Simulation summary

| compound | space group | system | functional | remark | result |
|---|---|---|---|---|---|
| PtKRbTe₂ (100) | Imm2, #44 | film thickness 4.0 Å | DFT (PBEsol) | - | surface energy per unit area 0.5 J m⁻² |
| Sc3RhGaAl2SnGe | Pm | - | rev-vdW-DF2 | doubtful: it includes the strain energy of another functional's geometry | energy relative to the composition-weighted average of Sc₃RhGaAl₂Ge₂ and Sc₃RhGaAl₂Sn₂ in their Amm2 forms 8.910 meV/atom |
| GaCr₃Mg₂S₈ | R3̄m, #166 | neutral Cr antisite on the Mg site (CrMg), periodic cell with 28 atoms | r2SCAN meta-GGA | not the ground state | total spin moment per cell 22 μ_B; highest spin moment of any atom 3.445 μ_B |
| W2Ir5Pt | Amm2 | neutral W vacancy (site 1 of 2), 32-atom cell, from the pure elements | r2SCAN meta-GGA | - | formation energy 1.7 eV |
| ordered Al₀.₅Ga₁.₅Se₂Te₀.₅S₀.₅ | Pm, #6 | - | r2SCAN meta-GGA | doubtful | directional harmonic mean hole mass ⟨1/m_h*⟩⁻¹ 0.638 m_0 |
| ordered Cd₀.₂₅Hg₀.₂₅Zn₀.₅Se | Pm, #6 | neutral Se monovacancy (VSe) (next to 1 Cd, 2 Hg and 1 Zn), supercell size: 32 atoms, reference: pure elements | DFT (PBEsol) | - | formation energy 1.2 eV |
| Cu₂YbLiP₂ (101̄0) | P3̄m1, #164 | film thickness 3.4 Å | r2SCAN meta-GGA | doubtful | density of states within about 0.2 eV of the Fermi energy 1.027 states/eV per atom |
| Ag₃Pt₂ (101̄1) | R3̄m, #166 | film thickness 4.8 Å | HSE12s | - | theoretical bandgap energy 0.0 eV |
| Au₃Nb₂ (110) | I4/mmm, #139 | film thickness 4.1 Å | HSEsol | - | work function φ 4.4 eV |
| Ni₂Nb₃ | I4/mmm, #139 | neutral Ni antisite on the Nb site (NiNb) (14-fold site), periodic cell with 25 atoms | MVS | - | density of states within about 0.4 eV of the Fermi energy 0.970 states/eV per atom |
| ZnTiMg | P4/nmm, #129 | Cu-for-Mg substitution (CuMg), 1 out of 8 | r2SCAN meta-GGA | - | unit-cell parameter a 3.144 Å; cell parameter along the c axis 10.25 Å; average bond length at the dopant site (13 nearest neighbors) 2.954 Å; relative change in volume per atom -3.468 % |
| SnPb₄Se₅ (100) | Immm, #71 | film thickness 8.6 Å | r2SCAN meta-GGA | - | ionisation energy 4.6 eV |
| WYN₃ | Pmc2₁, #26 | - | r2SCAN meta-GGA | - | formation energy per atom -1.2 eV per atom |
| Ti₂NbHfC₄ (010) | Cm, #8 | film thickness 4.7 Å | r2SCAN meta-GGA | - | work function φ 3.9 eV |
| NaLiMn2Cl6 | R3 | - | DFT-LDA | - | net magnetic moment μ 1.0 μB/atom |
| chalcopyrite silver aluminum sulfide | I4̄2d, #122 | W-for-Al substitution (WAl), 1 out of 10 | DFT-LDA | doubtful: it includes the strain energy of another functional's geometry | ΔE_sub 4.6 eV |
| MnP-type iridium monosilicide (010) | Pnma, #62 | film thickness 4.9 Å | r2SCAN+SOC | - | density of states within about 0.2 eV of the Fermi energy 0.386 states/eV per atom |
| platinum digermanide (PtGe₂) | Pnnm, #58 | - | WC | - | density of states within about 0.4 eV of the Fermi energy 0.390 states/eV per atom |
| FeCaO₂Br | C2/m, #12 | - | CHGNet 0.3.0 (machine-learned potential) | - | G_H 17.05 GPa; Hill-averaged Young's modulus 45.77 GPa; highest zone-center phonon frequency of the computed cell 515.9 cm-1; ν_VRH 0.343; longitudinal acoustic velocity (polycrystalline average) 4.300 km/s; aggregate shear-wave velocity V_S 2.104 km/s |
| lithium niobate-type zinc metagermanate | - | - | DFT-LDA | - | directional harmonic mean hole mass ⟨1/m_h*⟩⁻¹ 2.516 m_0 |
| ordered NaAlS₀.₅Se₁.₅ | C2, #5 | Sn-for-Al substitution (SnAl), 1 out of 8 | DFT (PBEsol) | - | total spin moment per cell 0.998 μ_B; highest spin moment of any atom 0.180 μ_B |
| CuSr | P6₃/mmc, #194 | - | rev-vdW-DF2 | doubtful | density of states within about 0.4 eV of the Fermi energy 0.570 states/eV per atom |
| BaLaAu4 | I-4m2 | (100) surface, 4.2 Å film | r2SCAN meta-GGA | - | theoretical bandgap energy 0.0 eV |
| ordered Sr₀.₅Ca₀.₅AgAs | P3̄m1, #164 | - | PET-OMAD-S (machine-learned potential) | - | cell volume per atom 23 Å^3/atom |